Computed values

compound & system & functional & remark & highest occupied energy level in the top half of the slab with respect to vacuum [eV] & vacuum-referenced CBM projected on the upper half of the slab [eV] \\
\hline
initially bare a-HfO$_2$ with 5.0 HF adsorbed per nm² & 1.20 nm² cell & HSE06//r2SCAN+rVV10 & a rebuilt layer, which a real surface needn't reach; one patch of a glass that a learned potential made & -7.58 & -2.18 \\
rearranged configuration of the OH-covered amorphous InGaZnO$_4$ surface after exchange of 1.7 OH groups per nm² for Cl & 1.16 nm² cell & HSE06//r2SCAN+rVV10 & one patch of a glass that a learned potential made & -8.06 & -4.56 \\
initially bare AlN(10$\bar{1}$0), after replacing 6.5 N per nm² by 3 F each & 0.93 nm² cell & HSE06//r2SCAN+rVV10 & a rebuilt layer, which a real surface needn't reach & -7.66 & -2.82 \\
α-Al$_2$O$_3$(0001) (initially bare) at a coverage of 7.3 HCl/nm² & 1.37 nm² cell & HSE06//r2SCAN+rVV10 & a rebuilt layer, which a real surface needn't reach & -8.96 & -2.39 \\
rearranged form of amorphous Ta2O5 with OH & 1.27 nm² cell & r2SCAN+rVV10 & one patch of a glass that a learned potential made & -6.99 & -3.06 \\
4H-SiC(0001), with one H on each top Si atom, after adsorbing 1.0 O per nm² & 0.98 nm² cell & r2SCAN+rVV10 & on the hexagonally stacked one of this polytype's two terraces; this method missed its lab check on level shifts & -6.28 & -3.20 \\
HCl/SiO$_2$(0001) (α-quartz, 1.4 molecules nm⁻² adsorbed on the clean siloxane-bridged surface) & 1.44 nm² cell & HSE06//r2SCAN+rVV10 & a rebuilt layer, which a real surface needn't reach & -9.27 & -1.28 \\
rearranged form of bare β-Si3N4(0001) & 1.50 nm² cell & r2SCAN+rVV10 & - & -6.38 & -3.11 \\